Computed values

ordered AlSb0.5As0.5 in P-4m2, Sb-site B (B_Sb), atomically ordered alloy by r2SCAN+rVV10 -> d_min(B–Al), q = -1 2.12 angstrom, magnitude of the B displacement from its lattice site for defect charge -1 0.06 angstrom